Relaxed structures from a DFT study of a free-standing 3.1 nm thick (110) film of ScAl (Pm-3m); 13 atomic layers

They can include metastable forms, forms that only their symmetry keeps from distorting, and reference structures, such as a clean host or a free molecule. Many lattices were held, and may come from another functional.

A film (13 Al and 13 Sc atoms), relaxed in PBEsol:
26
Lattice="3.3735 0 0 0 4.7708 0 0 0 43.6" pbc="T T F"
Sc 1.687 0 7.412
Al 0 2.385 7.673
Al 0 0 9.79
Sc 1.687 2.385 10.062
Sc 1.687 0 12.258
Al 0 2.385 12.414
Al 0 0 14.633
Sc 1.687 2.385 14.737
Sc 1.687 0 17.034
Al 0 2.385 17.096
Al 0 0 19.413
Sc 1.687 2.385 19.446
Sc 1.687 0 21.8
Al 0 2.385 21.8
Al 0 0 24.187
Sc 1.687 2.385 24.154
Al 0 2.385 26.504
Sc 1.687 0 26.566
Sc 1.687 2.385 28.863
Al 0 0 28.967
Al 0 2.385 31.186
Sc 1.687 0 31.342
Sc 1.687 2.385 33.538
Al 0 0 33.81
Al 0 2.385 35.927
Sc 1.687 0 36.188

A film (13 Al and 13 Sc atoms), relaxed in r2SCAN:
26
Lattice="3.3735 0 0 0 4.7708 0 0 0 43.6" pbc="T T F"
Sc 1.687 0 7.267
Al 0 2.385 7.57
Al 0 0 9.674
Sc 1.687 2.385 9.972
Sc 1.687 0 12.173
Al 0 2.385 12.35
Al 0 0 14.57
Sc 1.687 2.385 14.688
Sc 1.687 0 16.994
Al 0 2.385 17.066
Al 0 0 19.392
Sc 1.687 2.385 19.429
Sc 1.687 0 21.8
Al 0 2.385 21.8
Al 0 0 24.208
Sc 1.687 2.385 24.171
Al 0 2.385 26.534
Sc 1.687 0 26.606
Sc 1.687 2.385 28.912
Al 0 0 29.03
Al 0 2.385 31.25
Sc 1.687 0 31.427
Sc 1.687 2.385 33.628
Al 0 0 33.926
Al 0 2.385 36.03
Sc 1.687 0 36.333
